| Formula | System | Theory | Remark | Result |
|---|---|---|---|---|
| InGaZnO₄ in a low-density amorphous state at 5.24 g/cm³ | O atom (bonded to 1 In, 1 Ga and 2 Zn at 1.92 to 2.11 Å), quenched structure 4, no defects | r²SCAN with semicore states | such values missed their lab check; a learned potential made the glass | ¹⁷O quadrupolar coupling constant C_Q 1.51 MHz |
| amorphous In-Ga oxide (In:Ga = 1:1) | O atom (bonded to 2 In and 1 Ga at 1.89 to 2.21 Å), defect-free, quenched sample 2 | HSE06 on r²SCAN geometries | such values missed their lab check; a learned potential made the glass | ¹⁷O quadrupolar coupling constant C_Q 3.05 MHz |
| In-Ga-Zn oxide (amorphous, 3:1:2 metal atomic ratio) | O atom (bonded to 2 In, 1 Ga and 1 Zn; 2.97 Å from the defect) at an O vacancy holding one H (charge +1; as H on metal; the missing O was bonded to 2 In and 2 Zn; nearest metals Zn at 1.9 Å, In at 2.1 Å, In at 2.9 Å, Zn at 3.1 Å and Ga at 3.1 Å) | LAK on r²SCAN geometries | such values missed their lab check; a learned potential made the glass | ¹⁷O quadrupolar coupling constant C_Q 1.41 MHz |
| amorphous In-Ga-Zn oxide (In:Ga:Zn = 2:1:2) | O atom (bonded to 1 In, 1 Ga and 2 Zn at 1.87 to 2.26 Å), defect-free, quenched sample 4 | r²SCAN with semicore states | such values missed their lab check; a learned potential made the glass | ¹⁷O quadrupolar coupling constant C_Q 2.17 MHz |
| amorphous-phase Ga₂O₃ | O atom (bonded to 3 Ga at 1.85 to 1.95 Å), quenched structure 4, no defects | r2SCAN | such values missed their lab check; a learned potential made the glass | ¹⁷O quadrupolar coupling constant C_Q 4.72 MHz; η (EFG) 0.60 |
| amorphous In-Ga-Zn oxide (In:Ga:Zn = 2:1:1) | O atom (neighbours Ga at 1.85 Å (which has 4 O), In at 2.14 Å (5 O), In at 2.16 Å (4 O), In at 2.62 Å (6 O); 2.67 Å from the defect) at interstitial H (charge -1; as H on metal; nearest metals In at 1.9 Å, In at 1.9 Å, In at 2.9 Å, Zn at 3.3 Å and Ga at 3.4 Å) | HSE06 on r²SCAN geometries | such values missed their lab check; a learned potential made the glass; usually not the lowest form at this charge | ¹⁷O quadrupolar coupling constant C_Q 4.13 MHz; η (EFG) 0.50 |
| amorphous oxide of In and Zn in the atomic ratio 1:3 | O atom (bonded to 2 In and 2 Zn; 3.65 Å from the defect) at interstitial H (charge -1; as a hydroxyl; nearest metals Zn at 2.6 Å, In at 2.7 Å, In at 2.8 Å, Zn at 2.9 Å and Zn at 2.9 Å) | r2SCAN | such values missed their lab check; a learned potential made the glass; it may ionize in a larger cell; metals trap two of the electrons, and in HSE06 such forms are almost never as stable as charge +1 | ¹⁷O quadrupolar coupling constant C_Q 3.96 MHz; η (EFG) 0.57 |
| In-Ga-Zn oxide (amorphous, 5:1:3 metal atomic ratio) | O atom (bonded to 2 In and 2 Zn; 3.69 Å from the defect) at an O vacancy (charge +2; the missing O was bonded to 2 In and 1 Zn; nearest metals Zn at 2.0 Å, In at 2.4 Å, In at 2.5 Å, In at 3.4 Å and In at 3.5 Å) | LAK on r²SCAN geometries | such values missed their lab check; a learned potential made the glass | ¹⁷O quadrupolar coupling constant C_Q -3.62 MHz |